| Compound | Space group | Case | Theory | Remark | Result |
|---|---|---|---|---|---|
| otherwise pristine GaAs(001)-(2×4)β2 | - | reaction CH3* → CH3(g) (desorption of a radical) at a surface Ga atom at the trench's edge, next to an unterminated As atom, 2.55 nm² supercell | rev-vdW-DF2//r²SCAN+rVV10 | not checked against measurements | energy cost of desorption 1.60 eV |
| B1 MgO | - | (Hᵢ–Hᵢ) defect complex, charge -1, spin 1/2, about D2h symmetry, nucleus: Mg with 6 O at 2.05 to 2.12 Å, 3.88 Å from the atom with the most spin, mean of 4 alike | HSE | this charge is never the stable one; the isotropic part lacks core polarization | principal value of A(²⁵Mg) with the lowest magnitude -0.38 MHz; ²⁵Mg A-tensor eigenvalue ranked second by absolute value -0.44 MHz; largest-magnitude ²⁵Mg A-tensor eigenvalue -0.70 MHz |
| interstitial H at the coincidence interface of Si-terminated CoSi2(111) with bcc Ta(110) | - | most stable site, one solute atom per 1.22 nm², matched at 5:8 surface cells, rotated by 24.7°, Ta strained by 0.5% and -1.5% | r²SCAN | an idealized interface, with no sites tried inside the Ta | distance between the hydrogen solute and its closest tantalum neighbor 1.91 angstrom; Bader charge of the H solute -0.72 e; atomic volume of the H solute (Voronoi) 10.3 Å3 |
| 4H-SiC | P6₃mc, No. 186 | point defect Co_C, 4H phase, k site of the C sublattice, net charge -1, off-center relaxation of Co to a vacancy–interstitial-type geometry, N_def = 1 x 10^20 cm^-3, no phonon scattering by free electrons or holes | r²SCAN + T-matrix and Boltzmann transport | this method missed its lab check on dopants that give free carriers | average defect scattering rate of 2 THz phonons from mass contrast alone 0.22 ns⁻¹; average defect scattering rate of 3 THz phonons from mass contrast alone 1.3 ns⁻¹; average defect scattering rate of 4 THz phonons from mass contrast alone 5.6 ns⁻¹; average defect scattering rate of 6 THz phonons from mass contrast alone 77 ns⁻¹; average defect scattering rate of 8 THz phonons from mass contrast alone 130 ns⁻¹; average defect scattering rate of 12 THz phonons from mass contrast alone 53 ns⁻¹ |
| BHOC(CH₃)(CHC(CH₃)(O))* → BOC(CH₃)(CHC(CH₃)(O))* + H* on Ir(211) | - | - | RPBE//rev-vdW-DF2 | not checked against measurements | reaction energy at infinite separation of the adsorbed species -1.03 eV |
| gaseous TiCl4(SMe2) | - | name: tetrachloro(dimethyl sulfide)titanium | ωB97M-V//ωB97X-D3(BJ) | - | Ti(3d) character of the attached electron's orbital at the anion's equilibrium geometry 76 %; Cl(3p) character of the attached electron's orbital at the anion's equilibrium geometry 16 %; residual weight of the relaxed anion's extra-electron orbital after projecting out the occupied free-atom shells 8 %; √⟨r²⟩ of the excess-electron orbital at the anion's equilibrium structure 1.3 angstrom |
| gas-phase dissociative ionization e⁻ + AlMe(OAc) → Al(OAc)⁺ + CH3 + 2 e⁻ | - | - | r²SCAN-D4//ωB97X-D3(BJ) | not checked against measurements | thermochemical threshold E_th(0 K) 9.64 eV |
| PtBaGe₃ | I4mm, No. 107 | r2SCAN-relaxed structure | r²SCAN with spin–orbit coupling + Boltzmann transport with a constant mean free path | not checked against measurements | three-axis average of the transverse orbital MR at a field-mean free path product of 100 T nm 1.4 %; three-axis average of the transverse orbital MR at a field-mean free path product of 1000 T nm 39 %; orbital magnetoresistance with field parallel to current (average of three axes, B times mean free path = 100 T nm) 0.70 %; orbital magnetoresistance with field parallel to current (average of three axes, B times mean free path = 1000 T nm) 13 % |